Calculated properties

second intermediate of aqueous Cd-Se bond oxidation by Br$_{2}$ in the CdSe cluster model Cd(OH)(H$_{2}$O)$_{2}$-SeH, 3 further explicit waters, etchant at 1 mol/L, multistep oxidation; at this point: with the bond whole and no new group other than water on the metal after the oxidant has split / B3LYP-D4/C-PCM / Cd-Se distance (bond to the leaving group) 2.948 Å